Calculated properties

Fe2TiO5 (Cmcm)
functional: PBE
remark: not the ground state
spin polarisation in the vicinity of the Fermi level: -10.44 %
largest atomic spin magnetic moment: 3.727 μB

CaCo2As2 (I4/mmm), Ge substituting for As, 25% Ge
functional: PBE
remark: doubtful: the average over energy may be far from the value at the Fermi level itself, and can even change the other way
spin polarisation in the vicinity of the Fermi level: 12.50 %

L10 NiFe (P4/mmm), (110) surface, 10.5 Å film
functional: PBE
remark: doubtful
spin polarisation in the vicinity of the Fermi level: -70.03 %

monoclinic Cr5Te8 (#12), point defect Mn_Cr (7-fold site), 1-in-10 replacement
functional: LDA
spin polarisation in the vicinity of the Fermi level: 8.33 %
net spin magnetisation per cell: 16.95 μB
largest atomic spin magnetic moment: 2.786 μB

hexagonal NiCu (#187), (11-20) surface, 8.6 Å slab
functional: optB88-vdW
remark: doubtful
spin polarisation in the vicinity of the Fermi level: -35.88 %

CoCu (P-6m2), (11-20) surface, 4.9 Å film
functional: PBE
remark: doubtful
spin polarisation in the vicinity of the Fermi level: -65.52 %

NiAs-type CrSb, (10-10) surface, 13.9 Å slab
functional: PBE
remark: doubtful: a reported test of magnetic order or of stability may not show what is said of it
spin polarisation in the vicinity of the Fermi level: 40.36 %

rhombohedral YTiO3 (#161)
functional: r2SCAN
remark: doubtful: the average over energy may be far from the value at the Fermi level itself, and can even change the other way
spin polarisation in the vicinity of the Fermi level: 97.58 %

trigonal EuZn2PAs (#156), (11-20) surface, 6.1 Å slab
functional: r2SCAN
spin polarisation in the vicinity of the Fermi level: 97.66 %
largest atomic spin magnetic moment: 6.575 μB

orthorhombic BaFe2OS2 (#59)
functional: PBEsol
remark: doubtful
spin polarisation in the vicinity of the Fermi level: -46.83 %

tetragonal PtHg2 (#123), point defect Co_Pt, 1-in-8 replacement
functional: PBEsol
spin polarisation in the vicinity of the Fermi level: -13.33 %
net spin magnetisation per cell: 0.551 μB
largest atomic spin magnetic moment: 0.638 μB

FePt, thin (110)-oriented layer, t_film ≈ 11 Å, surface ∥ parent {100}_cubic, outermost Fe → Si
functional: PBE
remark: doubtful
spin polarisation in the vicinity of the Fermi level: -23.44 %